Computed values

When the (100) surface of PoGa2Se4 in I4/m (7.5 Å film) is calculated with PBEsol, the electron affinity (EA) is 4.3 eV.
When Rh4Co in R-3m is calculated with PBEsol, the volume per atom is 13 Å³/atom.
We ran PET-OMAD-S (machine-learned potential) on Sn4SeS3 in P1 (remark: doubtful: it includes the strain energy of another functional's geometry) and found that its alloy formation enthalpy from the Cmc21 parent compounds SnS and SnSe is 4.512 meV per atom.
When rhombohedral SrMg2Au4Al in R-3m is calculated with MACE-MPA-0 (machine-learned potential) (remark: without LO-TO splitting), the maximum zone-center phonon frequency (no LO-TO splitting) is 235 cm^-1.
We ran r2SCAN on the point defect Ni_Al in β-Al2TiO5 (dopant: Ni, 25%) and found that its theoretical largest energy gap near the Fermi level is 0.322 eV and its theoretical HOMO-LUMO gap is 0.322 eV.
We ran vdW-DF2 on rhombohedral MgZn3C4N8 in R-3m and found that its hole effective mass (harmonic mean over directions) is 0.784 m_0, its ω_max(Γ) of the simulation cell is 2006 cm^-1 and its alloy formation enthalpy from the R-3m parent compounds MgCN2 and ZnCN2 is -0.458 meV per atom.
When the neutral point defect v_Y (site 1 of 2) in monoclinic Y2InAlN4 in Pm (32-site supercell) is calculated with mBEEF, the net magnetic moment of the simulation cell (spin only) is 3 μ_B and the maximum local spin moment is 0.513 μ_B.
When tetragonal TiIn3 in I4/mmm is calculated with r2SCAN, the ΔEf is -0.1 eV per atom.